DFT results

reaction Al(iPr-amd)* → Al* + iPr-amd* on Al-terminated θ-CuAl2(001), iPr-amd: N,N'-diisopropylacetamidinate | harmonic transition-state theory on RPBE//rev-vdW-DF2 (remark: no saddle, as the path falls straight to the products) | log10(kf/s⁻¹) at 200 °C: 12.4 | log10(kf/s⁻¹) at 300 °C: 12.6 | log10(kf/s⁻¹) at 400 °C: 12.8 | lg(k_rev/s⁻¹) at 300 °C, site-normalised, unit coverages: 4.4
the reaction CCHCHCCCO* → CCHCHCC* + CO* on Ir(211) | harmonic transition-state theory on rev-vdW-DF2 (remark: this method missed its lab check on barriers) | log10(kf/s⁻¹) at 200 °C: 11.3 | log10(kf/s⁻¹) at 300 °C: 11.8 | log10(kf/s⁻¹) at 400 °C: 12.1 | lg(k_rev/s⁻¹) at 300 °C, site-normalised, unit coverages: -1.3
gas-phase reaction Ti(iBu)(NMe2)3 → Ti(NMe2)3 + iBu | PBE0-D3(BJ) | ΔH_diss(298 K) of the bond: 247.3 kJ mol⁻¹ | ΔS(298 K, 1 bar) for the reaction: 201 J/(mol K)
amorphous In-Zn-O with In:Zn = 1:3, O atom (bonded to 1 In and 3 Zn; 3.15 Å from the defect) at an O vacancy holding one H (charge +1; as H on metal; the missing O was bonded to 2 In and 2 Zn; nearest metals In at 2.1 Å, Zn at 2.2 Å, In at 2.5 Å, Zn at 2.7 Å and Zn at 2.7 Å) | r²SCAN (remark: such values missed their lab check; a learned potential made the glass) | ¹⁷O quadrupolar coupling constant C_Q: 3.40 MHz | EFG tensor asymmetry: 0.42
gas-phase ion-pair formation e⁻ + GeMe2Br → GeMe2⁺ + Br⁻ + e⁻ | CCSD(T)//ωB97X-D3(BJ) (remark: not checked against measurements) | reaction threshold energy from thermochemistry at 0 K: 7.20 eV
solid Zr(C13H14)Br2 (C13H14 has SMILES CC(C)(c1ccc[cH-]1)c1ccc[cH-]1), molecular crystal, space group P21/m, 2 formula units per primitive cell | r²SCAN+rVV10//rev-vdW-DF2 (remark: the same calculation in rev-vdW-DF2 missed its lab check on differences between like compounds; melting and decomposition are ignored) | log10(p_vap/Pa) at 25 °C: -6.2 | log10(p_vap/Pa) at 150 °C: 0.1 | log10(p_vap/Pa) at 200 °C: 1.7 | log10(p_vap/Pa) at 250 °C: 3.0 | sublimation temperature at 1 Torr vapor pressure: 488 K
gas-phase addition of H2 to MoO2F2 to form MoH(O)(OH)F2 | CCSD(T)//ωB97X-D3(BJ) (remark: not checked against measurements) | ΔH of reaction at 298 K: 64.6 kJ mol⁻¹
ZnGaInO4 (P2/m), F interstitial (F_i), Ga and Zn ordered in rows, charge 0, spin 1/2, about Cs symmetry, nucleus: O with 1 Ga at 1.90 Å and 2 Zn at 1.99 Å, 2.22 Å from the atom with the most spin | r²SCAN on HSE06 geometries | ¹⁷O CQ: -4.92 MHz | N↑ − N↓ in the atom's Voronoi cell: 0.396 electrons